DFT results

Cr23C6 (space group Fm-3m), Cl substituting for C, 1 in 6 by TM (remark: doubtful: it includes the strain energy of another functional's geometry) -> substitution energy 3.59 eV
monoclinic K$_3$Ba$_6$Bi$_2$SbO$_3$ (space group C2/m) by PBEsol -> energy relative to the composition-weighted average of KBa$_2$BiO and KBa$_2$SbO in their P4/mmm forms 0.305 meV atom⁻¹
orthorhombic ordered SrTe0.1S0.1Se0.8 (space group Cmmm) by r²SCAN -> ΔE$_f$ -2.33 eV/atom
rhombohedral rubidium hexafluoridobromate(V) (RbBrF$_6$) (space group R$\bar{3}$m), (11$\bar{2}$0)-oriented surface, 3.9-Å-thick slab by HSE06 -> mean nearest-neighbour distance 1.992 Å, distance between the top and bottom atomic planes of the slab 2.593 Å, separation of the closest pair of atoms 1.858 Å
NbSeO5 (space group P1) by DD-RSH-CAM -> calculated widest band gap in the vicinity of the Fermi level 5.514 eV, calculated highest occupied to lowest unoccupied eigenvalue gap 5.514 eV
moly disilicide (MoSi$_2$), (101) slab, slab thickness of about 12 Å by PBEsol+SOC -> E$_{vac}$ − E$_F$ 5.04 eV
trigonal AlGeP (space group P3m1) by r²SCAN -> hole conductivity effective mass (directional harmonic mean) 0.181 m_0
orthorhombic K$_2$AgAuC$_4$ (space group Pmmm) by r²SCAN -> effective mass of electrons 0.38 m_0
monoclinic CsZnBr$_3$ (space group C2/m), (110)-oriented surface, 7.7-Å-thick slab by HSE06 -> E$_{vac}$ − E$_{VBM}$ 7.29 eV
monoclinic tungsten(IV) chloride (WCl$_4$) (space group C2/m) by HSE06 -> calculated highest occupied to lowest unoccupied eigenvalue gap 1.131 eV
EuIn$_4$, (110) slab, thickness ≈ 9 Å, Mg substituted for the outermost In by PBEsol -> net magnetization 1.42 μ_B/atom
LaIrAl6 (space group P4/mmm), Ge substituting for Al (9-fold site), 1 in 24 by PET-MAD-S 1.6 (machine-learned potential) -> substitution energy 0.54 eV